Computed values

V5Au in P2/m by DFT (r2SCAN) => bulk modulus B$_0$ 198 GPa
SrP$_3$ in #12 by DFT-PBEsol => reflectance at 589 nm 40.15 %, 589 nm refractive index 4.111, optical extinction coefficient at a wavelength of 589 nm 1.162, 193 nm refractive index 1.716, optical extinction coefficient at a wavelength of 193 nm 2.475
Sn$_2$RhCa, (001) surface slab, ~15 Å thick, outermost Sn replaced by Pb by DFT-PBEsol => D(E) averaged from about 0.2 eV below to about 0.2 eV above E$_F$ 0.508 states/eV per atom
NbIr2Rh in P4/mmm, neutral Rh-on-Ir antisite, 32-atom cell by hybrid DFT (HSE06) => D(E) averaged from about 0.4 eV below to about 0.4 eV above E$_F$ 0.307 states/eV per atom
Bi$_2$U in #129 by hybrid DFT (HSE06) (remark: not the ground state) => magnetization M 0.70 Bohr magnetons per atom
WTa$_2$Zr$_2$C$_5$ in #12, (100) facet, 4.6-Å-thick slab by hybrid DFT (HSE06) => D(E) averaged from about 0.2 eV below to about 0.2 eV above E$_F$ 0.365 states/eV per atom
orthorhombic MgSiN$_2$ in #33, silicon-site palladium, substitution level 1/8 by DFT (LDA) => calculated width of the largest electronic gap close to E$_F$ 2.436 eV, calculated occupied-unoccupied gap 0.200 eV [measured: undoped MgSiN2 (Pna21): band gap 5.6 eV (X-ray emission and absorption)]
Nb$_4$B$_2$SnS in #187, neutral sulfur-site vacancy, relative to the pure elements, supercell of 32 atoms by DFT (r2SCAN) => formation energy E$_f$ 3.94 eV